{"formula": "adsorbate-free Rh(111)", "case": "surface Rh atom (bonded to 9 Rh, and to 2 C and Ru of the adsorbate; 0.3 Å above the adsorbate-free surface's top heavy atom) beside intact adsorbed Ru(EtCp)2, surface coverage 1.01 nm⁻²", "xc": "r2SCAN on r2SCAN+rVV10 geometries", "remark": "partly dissociated, with a bond stretched by over 18%", "Rh Bader charge (ground state) [e]": 0.06, "Bader atomic charge q(Rh) in the core-hole final state, hole charge counted [e]": -0.05}
{"formula": "single Rh atom on suspended graphene with one C vacancy and N substituted at all 3 rim sites", "case": "where the atom settles on the sheet", "xc": "r2SCAN+rVV10", "Rh Bader charge [e]": 0.61, "m_Hirshfeld(Rh) [μB]": 1.36, "total magnetisation [μB]": 2, "distance of closest approach between Rh and N atoms [Å]": 2.06}
{"formula": "Ru (ruthenium)", "sg": "P6_3/mmc", "case": "Rh solute atom at an Ru lattice site near the I2 SF on (0001)", "xc": "r2SCAN meta-GGA", "QTAIM charge of Rh in the site adjacent to the fault plane [e]": -0.23, "nearest-neighbour distance of Rh at the site closest to the fault plane [Å]": 2.655, "rhodium Bader net charge away from the fault (bulk-like site) [e]": -0.22, "shortest interatomic distance to Rh at a site far from the fault [Å]": 2.651, "defect relaxation volume away from the fault, in the bulk-like region [Å³]": 0.2}
{"formula": "an extra Rh atom in amorphous Ru50Zr50", "case": "relaxed from the largest voids, mean over sites", "xc": "r2SCAN meta-GGA", "remark": "a learned potential made the glass", "net atomic charge of Rh at its resting site from Bader analysis [e]": -1.33, "Bader volume of Rh at its equilibrium site [Å³]": 21.2, "Rh magmom, relaxed site [μB]": 0.0, "shortest interatomic distance from Rh after relaxation [Å]": 2.57}
{"formula": "an extra Rh atom in hydrogenated amorphous silicon carbonitride (SiCN:H) with 39% H", "case": "charge +1, mean over cells", "xc": "r2SCAN meta-GGA", "remark": "the glass is a bond-switching model", "Bader charge of rhodium (Rh) at the beginning of the diffusion hop [e]": -0.24, "total magnetic moment in the initial state of migration [μB]": 0, "minimum Rh–neighbour separation at the beginning of the migration path [Å]": 1.55, "distortion energy of the amorphous matrix in the initial state of migration [eV]": 4.62}
{"formula": "single Rh adatom on suspended single-layer 1H-MoS2 containing one S vacancy in its upper face, at 2% biaxial tension", "case": "adatom binding site reached from the lower side", "xc": "r2SCAN+rVV10", "Rh Bader charge [e]": 0.30, "m_Hirshfeld(Rh) [μB]": 0.72, "total magnetisation [μB]": 1, "distance of closest approach between Rh and S atoms [Å]": 2.25, "distance of closest approach between Rh and Mo atoms [Å]": 2.68}
{"formula": "one Rh atom on free-standing monolayer h-BN with a 21.8° tilt boundary of pentagons and heptagons, with N-N bonds", "case": "where it lands from above", "xc": "r2SCAN+rVV10", "Rh Bader charge [e]": 0.08, "m_Hirshfeld(Rh) [μB]": 0.93, "total magnetisation [μB]": 1, "distance of closest approach between Rh and B atoms [Å]": 2.10, "distance of closest approach between Rh and N atoms [Å]": 2.29}
{"formula": "monoclinic HfO2", "sg": "P21/c", "case": "Rh on Hf's site, charge -3, atom: Rh with 4 O at 1.99 to 2.10 Å and 1 Hf at 2.70 Å, part of the defect", "xc": "r2SCAN meta-GGA", "net Bader charge on Rh in the ground state [e]": 0.61}